Computed values

* Rh(CH2CHCH2)(CO)2 on the (100) surface of rhodium: rev-vdW-DF2 longest C-O bond length in the adsorbate 1.20 Å
* Cu(P(CH3)3)(acac) adsorbed on Al-terminated θ-CuAl2(001) precovered with 8.2 O per nm², 1.83 nm² cell, acac: acetylacetonate: rev-vdW-DF2 (remark: the surface itself rearranges; the layer rearranges into a lower form than its reference; it may split as it lands; the search may have missed a lower arrangement of the layer) longest C-O bond length in the adsorbate 1.45 Å, intra-adsorbate Cu–P bond length 2.23 Å, intra-adsorbate C–P bond length 1.83 Å
* Ru(Me-amd)2(CO)2 adsorbed on Ru(0001) precovered with 10.1 H per nm², 1.59 nm² cell, Me-amd: N,N'-dimethylacetamidinate: rev-vdW-DF2 (remark: the search may have missed a lower arrangement of the layer) longest C-O bond length in the adsorbate 1.20 Å
* Ni(acac) adsorbed on Al-terminated NiAl(100), acac: acetylacetonate: rev-vdW-DF2 longest C-O bond length in the adsorbate 1.43 Å